* hexagonal NbB2: TPSS density of states within about 0.4 eV of the Fermi level 0.345 states/eV per atom
* MoTe2F [R-3m]: HSE06 (remark: doubtful: the cell's symmetry or starting geometry may have kept it from a lower structure) density of states within about 0.4 eV of the Fermi level 0.412 states/eV per atom
* TiVB2 [Pmc2_1], 2 + 2 superlattice: r2SCAN density of states within about 0.4 eV of the Fermi level 0.405 states/eV per atom
* L12 Ni3Ge: SCAN+rVV10 density of states within about 0.4 eV of the Fermi level 0.649 states/eV per atom
* ZrNi2Si2 [I4/mmm]: PBEsol density of states within about 0.4 eV of the Fermi level 0.598 states/eV per atom
* OsRuN4 [P2/m], 1 + 1 superlattice: PBEsol+SOC density of states within about 0.4 eV of the Fermi level 0.448 states/eV per atom
* CaIrPtSi2 [P4/nmm]: rMS-RPBEl density of states within about 0.4 eV of the Fermi level 0.354 states/eV per atom
* SrRhNiSb2 [P4/nmm]: mBEEF density of states within about 0.4 eV of the Fermi level 0.593 states/eV per atom